DFT results

compound, symmetry, case, method, remark, result
trigonal Ag₆Co₅Ir, No. 156, -, DFT-PBE, -, DOS within ~0.4 eV of EF 0.873 states/eV per atom; near-EF spin polarization -52.82 %; largest atomic spin magnetic moment 1.873 μ_B
MoCoAl10, R-3, +2.4% biaxial strain in the (0001) plane, DFT (LDA), -, "DOS within ~0.4 eV of EF 0.470 states/eV per atom; strain energy 8.998 meV per atom; average in-plane normal stress (+ tensile, − compressive) 3.988 GPa"
orthorhombic MoSe₈TaW₂, No. 25, -, DFT-r2SCAN, -, DOS within ~0.4 eV of EF 0.304 states/eV per atom
monoclinic S₂Se₆VW₃, No. 6, -, GFN1-xTB (tight binding), -, DOS within ~0.4 eV of EF 0.435 states/eV per atom
In4Au3P7, R3m, -, MS2, -, DOS within ~0.4 eV of EF 0.423 states/eV per atom
trigonal C₈Mo₃Si₅, No. 156, -, SCAN, -, DOS within ~0.4 eV of EF 0.376 states/eV per atom
tetragonal Hf₂PbS₆W₂, No. 123, -, rSCAN, -, DOS within ~0.4 eV of EF 0.283 states/eV per atom
monoclinic NbO₁₂Ti₅, No. 12, "biaxially strained by -2.4% in the (001) plane, cell otherwise fixed", DFT-PBEsol, "doubtful: the average over energy may be far from the value at the Fermi level itself, and can even change the other way", DOS within ~0.4 eV of EF 0.267 states/eV per atom
Ta5MoN6, P-6m2, "+2.4% biaxial strain in the (0001) plane, other dimensions held", vdW-DF-C09, -, "DOS within ~0.4 eV of EF 0.171 states/eV per atom; strain energy 31.17 meV per atom; average in-plane normal stress (+ tensile, − compressive) 18.68 GPa"
trigonal LaLiNb₃O₉Sr, No. 156, -, DFT-PBEsol, -, DOS within ~0.4 eV of EF 0.257 states/eV per atom
trigonal C₅Ge₃Si₅Sn₃, No. 156, -, rev-vdW-DF2, -, DOS within ~0.4 eV of EF 0.161 states/eV per atom
monoclinic Au₃Cl₆Li₂, No. 12, -, DFT-PBEsol, "doubtful: the average over energy may be far from the value at the Fermi level itself, and can even change the other way", DOS within ~0.4 eV of EF 0.368 states/eV per atom